crystal, symmetry, system, functional, remark, result
GaGe2Sb, "I-42d, #122", -, MACE-MPA-0 (machine-learned potential), -, bulk modulus 47 GPa
RbLiWO4, "I-4, #82", -3.6% strain applied along the [001] axis, mBJ, -, theoretical bandgap energy 6.49 eV
Co3NiSi4, "R3, #146", -, PBEsol, -, heat of formation -0.69 eV/atom
CsBrF2, "Pnnm, #58", at 4 gigapascals, r²SCAN+D4, -, average ε∞ 2.718; static refractive index n(0) averaged over directions 1.649
HfZr2SiC4, P3m1, -, r2SCAN, doubtful, average ε∞ 12.45; static refractive index n(0) averaged over directions 3.529
Ir2Rh2Cu, Cm, -, PBEsol, -, volume per atom 13.4 Å³/atom
ScPt5P, P4/mmm, -, r2SCAN, -, lattice parameter along the a axis 3.965 Å; lattice parameter c 6.919 Å; density ρ 16.05 g/cc; average nearest-neighbor distance ⟨dNN⟩ 2.551 Å
CdTlN3O6, "R3, #146", -, r2SCAN, without LO-TO splitting, top zone-centre optical mode 1370 cm-1
indium(III) phosphate (InPO4), "C2221, #20", -, HSE06, -, theoretical Eg^dir 5.197 eV
Mg5Sn3Se8, R-3m, -, PBEsol, doubtful: the gap is so narrow that the bands may be inverted, electron effective mass m* 0.20 m0
In4BSb5, "R3m, #160", -, LDA, doubtful: it includes the strain energy of another functional's geometry, heat of formation 0.17 eV/atom
hexagonal La2O3, P-3m1, -0.75% uniaxial strain along [1-100], PBEsol, -, strain-induced change in total energy 0.263 meV per atom; uniaxial stress (tension positive) -0.720 GPa